Calculated properties

Q: What does PBE+D3(BJ) give for a 2D sheet of 3R-NbS2 [#160] (3L)?
A: The mean nearest-neighbour distance is 2.467 Å, the thickness between the outermost atoms is 14.99 Å and the average interlayer distance d is 5.927 Å.